Within r2SCAN+U and HSE06, bismuth nickel scandium oxide (BiNi2ScO6) (R3, rhombohedral) is found to have a largest shear thickness coupling k2 of 1.3 %, a largest clamped film e31f of 0.61 C/m² and a largest harvesting figure of 3.2 GPa.
Na2ZnSi3O8 (P21, monoclinic) was studied in r2SCAN, where its largest shear thickness coupling k2 equals 0.5 %, its largest clamped film e31f equals 0.14 C/m² and its largest harvesting figure equals 0.31 GPa.
Within r2SCAN+rVV10 and HSE06, ZnMnGa4Se8 (P-4) is found to have a largest shear thickness coupling k2 of 0.3 %, a largest clamped film e31f of 0.11 C/m² and a largest harvesting figure of 0.14 GPa.
CaSO4 (P6222, hexagonal) was studied in r2SCAN, where its largest shear thickness coupling k2 equals 0.0 %, its largest clamped film e31f equals 0.03 C/m² and its largest harvesting figure equals 0.02 GPa.
Hf2Pt2AlSb (I-42d) was studied in r2SCAN, where its largest shear thickness coupling k2 equals 0.4 %, its largest clamped film e31f equals 0.23 C/m² and its largest harvesting figure equals 0.32 GPa.
Within r2SCAN+rVV10 and PBEsol+U, silver manganese indium telluride (AgMnInTe3) (Cm, monoclinic) is found to have a largest shear thickness coupling k2 of 0.4 %, a largest clamped film e31f of 0.10 C/m² and a largest harvesting figure of 0.1 GPa.
CuBO2 (I-42d, tetragonal) was studied in r2SCAN, where its largest shear thickness coupling k2 equals 1.4 %, its largest clamped film e31f equals 0.61 C/m² and its largest harvesting figure equals 3.8 GPa.
zirconium nickel ruthenium antimonide (Zr2NiRuSb2) (I-42d, tetragonal) was studied in r2SCAN, where its largest shear thickness coupling k2 equals 0.9 %, its largest clamped film e31f equals 0.46 C/m² and its largest harvesting figure equals 0.92 GPa.
CrSnAsO6 (P42nm) was studied in r2SCAN+U and HSE06, where its largest shear thickness coupling k2 equals 0.0 %, its largest clamped film e31f equals 0.06 C/m² and its largest harvesting figure equals 0.04 GPa.
Within r2SCAN, Rb2LiAsO4 (Cmc21, orthorhombic) is found to have a largest shear thickness coupling k2 of 0.6 %, a largest clamped film e31f of 0.10 C/m² and a largest harvesting figure of 0.16 GPa.
Cu3TaSe2S2 (Cmm2) was studied in r2SCAN, where its largest shear thickness coupling k2 equals 1.4 %, its largest clamped film e31f equals 0.15 C/m² and its largest harvesting figure equals 0.38 GPa.
high-pressure orthorhombic FeP4 was studied in r2SCAN, where its largest shear thickness coupling k2 equals 0.3 %, its largest clamped film e31f equals 0.35 C/m² and its largest harvesting figure equals 0.62 GPa.
YTiSi2O7 (C2) was studied in r2SCAN+U and HSE06, where its largest shear thickness coupling k2 equals 10.3 %, its largest clamped film e31f equals 0.84 C/m² and its largest harvesting figure equals 7.2 GPa.
Within r2SCAN, chalcopyrite Ga0.5Al0.5As (I-42d, tetragonal) is found to have a largest shear thickness coupling k2 of 0.4 %, a largest clamped film e31f of 0.15 C/m² and a largest harvesting figure of 0.2 GPa.
Ga4SnS7 (Pc) was studied in r2SCAN, where its largest shear thickness coupling k2 equals 0.5 %, its largest clamped film e31f equals 0.19 C/m² and its largest harvesting figure equals 0.22 GPa.
Within r2SCAN, AgHg2BS4 (Pmn21, orthorhombic) is found to have a largest shear thickness coupling k2 of 5.8 %, a largest clamped film e31f of 0.74 C/m² and a largest harvesting figure of 3.5 GPa.
ScSnO2F (P4mm, tetragonal) was studied in r2SCAN, where its largest shear thickness coupling k2 equals 19.2 %, its largest clamped film e31f equals 1.60 C/m² and its largest harvesting figure equals 21.9 GPa.
Within r2SCAN and HSE06, magnesium manganese sulfide (MgMnS2) (R3m, rhombohedral) is found to have a largest shear thickness coupling k2 of 3.2 %, a largest clamped film e31f of 0.26 C/m² and a largest harvesting figure of 1.1 GPa.
ordered Mg0.5Cd0.5Se0.5S0.5 (R3m, rhombohedral) was studied in r2SCAN+rVV10 and r2SCAN, where its largest shear thickness coupling k2 equals 4.1 %, its largest clamped film e31f equals 0.30 C/m² and its largest harvesting figure equals 1.3 GPa.
Within r2SCAN+rVV10 and r2SCAN, the Ba-Sr-Ag-Bi compound BaSrAgBi (F-43m, cubic) is found to have a largest shear thickness coupling k2 of 0.0 %, a largest clamped film e31f of 0.06 C/m² and a largest harvesting figure of 0.01 GPa.
Within r2SCAN, copper zinc titanium sulfide (Cu2ZnTiS4) (I-42m, tetragonal) is found to have a largest shear thickness coupling k2 of 0.1 %, a largest clamped film e31f of 0.15 C/m² and a largest harvesting figure of 0.2 GPa.
Within r2SCAN, lanthanum yttrium oxide (La5Y3O12) (I212121, orthorhombic) is found to have a largest shear thickness coupling k2 of 0.0 %, a largest clamped film e31f of 0.06 C/m² and a largest harvesting figure of 0.03 GPa.
SrCaCr2O8 (I-4m2) was studied in r2SCAN, where its largest shear thickness coupling k2 equals 0.7 %, its largest clamped film e31f equals 0.16 C/m² and its largest harvesting figure equals 0.36 GPa.
barium gallium oxide (BaGa12O19) (P63mc, hexagonal) was studied in r2SCAN, where its largest shear thickness coupling k2 equals 1.0 %, its largest clamped film e31f equals 0.33 C/m² and its largest harvesting figure equals 0.92 GPa.